First-principles data

GaN [P63mc, no. 186], N knock-on, wurtzite structure, bonded to 4 Ga, 192-atom cell at 0 K, kicked along [-1 0.57 0.43 0.55], 33° from pointing at a bonded neighbour, on a line that passes 1.1 Å from the Ga atom 1.6 Å ahead, one trajectory after a recoil of 17.2 eV / RPBE on r²SCAN geometries (remark: not checked against measurements) / potential energy over the perfect crystal's (at the trajectory's highest frame): 13.33 eV